Task: estimate the LDA result for the (10-11) surface of Pd3Zn2Al2 (R-3m) (10.8 Å film).
Answer: density of states within about 0.2 eV of the Fermi energy 0.341 states/eV per atom

Q: What does LDA give for a (100) slab of YMg5Ca2 (I4/mmm, #139) (5.3 Å thick film)?
A: The density of states within about 0.2 eV of the Fermi energy is 0.954 states/eV per atom.

Task: estimate the HSE06 result for MgYPd4Sn2 (R-3m).
Answer: density of states within about 0.2 eV of the Fermi energy 0.344 states/eV per atom

Q: What does v2-sregTM give for a (100) slab of SnV5 (Cmmm, #65) (4.3 Å thick film)?
A: The density of states within about 0.2 eV of the Fermi energy is 1.126 states/eV per atom.

Task: estimate the r2SCAN result for the (110) surface of Ba3Mg2Zn (P4/mmm) (11.6 Å film) (remark: doubtful).
Answer: density of states within about 0.2 eV of the Fermi energy 1.098 states/eV per atom

Q: What does HSE06 give for a (10-10) slab of Zr8Sc (P6/mmm, #191) (22.3 Å thick film)?
A: The density of states within about 0.2 eV of the Fermi energy is 0.736 states/eV per atom.

Task: estimate the vdW-DF-cx result for a (110) slab of AlLa2Mg (P4/mmm, #123) (10.7 Å thick film) (remark: doubtful: the cells may differ in a second way, such as a distortion that only some of them made, so their differences needn't come from the stated change).
Answer: density of states within about 0.2 eV of the Fermi energy 1.226 states/eV per atom

Q: What does optB86b-vdW give for Ag2AuMg3 (P4/mmm, #123)?
A: The density of states within about 0.2 eV of the Fermi energy is 0.295 states/eV per atom.

Task: estimate the r2SCAN result for a (110) slab of Fe3Mn (P4/mmm, #123) (5.9 Å thick film).
Answer: density of states within about 0.2 eV of the Fermi energy 0.906 states/eV per atom, spin polarization P close to the Fermi level -53.93 % and maximum spin magnetic moment on a single atom 3.336 Bohr magnetons

Task: estimate the r2SCAN result for a (001) slab of SnNi2As (Pmmn, #59) (19.5 Å thick film).
Answer: density of states within about 0.2 eV of the Fermi energy 0.565 states/eV per atom

Task: estimate the PBEsol result for the (100) surface of BaPt4Si4 (I4/m) (8.4 Å film).
Answer: density of states within about 0.2 eV of the Fermi energy 0.332 states/eV per atom

Q: What does r2SCAN give for a (11-20) slab of Pt3Sc2Mg2 (R-3m, #166) (9.1 Å thick film)?
A: The density of states within about 0.2 eV of the Fermi energy is 0.527 states/eV per atom.

Q: What does optB88-vdW give for a (100) slab of SnInAu4Sb2 (I4/mmm, #139) (5.6 Å thick film) (remark: doubtful)?
A: The density of states within about 0.2 eV of the Fermi energy is 0.543 states/eV per atom.

Task: estimate the r2SCAN result for AlZnAu2La (I-4m2, #119).
Answer: density of states within about 0.2 eV of the Fermi energy 0.644 states/eV per atom

Task: estimate the BEEF-vdW result for the (010) surface of Cs2PdAuO4 (Amm2) (13.0 Å film).
Answer: density of states within about 0.2 eV of the Fermi energy 0.750 states/eV per atom

Q: What does optB88-vdW give for a (110) slab of AlAgAuY (F-43m, #216) (4.8 Å thick film) (remark: doubtful)?
A: The density of states within about 0.2 eV of the Fermi energy is 0.588 states/eV per atom.

Task: estimate the HSE06 result for a (111) slab of Ir6Zr2B (Fm-3m, #225) (13.9 Å thick film).
Answer: density of states within about 0.2 eV of the Fermi energy 0.337 states/eV per atom

Task: estimate the r2SCAN result for a (100) slab of NiVBaP2 (I-4m2, #119) (7.7 Å thick film).
Answer: density of states within about 0.2 eV of the Fermi energy 0.403 states/eV per atom, spin polarization P close to the Fermi level 16.99 % and maximum spin magnetic moment on a single atom 1.848 Bohr magnetons

Q: What does PBEsol give for the (101) surface of ScTi4Ir5 (P4/mmm) (8.7 Å film) (remark: doubtful)?
A: The density of states within about 0.2 eV of the Fermi energy is 0.749 states/eV per atom.

Task: estimate the r2SCAN result for a slab model of the (101) surface of Cu3YSr2O6 (around 11 Å in thickness, indices relative to the ordered structure's axes, outermost Cu exchanged for Au).
Answer: density of states within about 0.2 eV of the Fermi energy 0.173 states/eV per atom, spin polarization P close to the Fermi level 22.64 % and maximum spin magnetic moment on a single atom 0.572 Bohr magnetons

Q: What does HSE12 give for ZnCuBa2 (Amm2, #38)?
A: The density of states within about 0.2 eV of the Fermi energy is 0.629 states/eV per atom and the average Fermi velocity is 4.418 10⁵ m/s.

Task: estimate the r2SCAN result for a (11-20) slab of IrMgSrO6 (P312, #149) (7.8 Å thick film).
Answer: density of states within about 0.2 eV of the Fermi energy 0.290 states/eV per atom

Q: What does AM05 give for the (10-10) surface of La3Pt2CuIn3 (P-62m) (13.3 Å film)?
A: The density of states within about 0.2 eV of the Fermi energy is 0.730 states/eV per atom.

Q: What does mTASK give for the (110) surface of AuZn4Ga (P4/mmm) (9.7 Å film) (remark: doubtful)?
A: The density of states within about 0.2 eV of the Fermi energy is 0.240 states/eV per atom.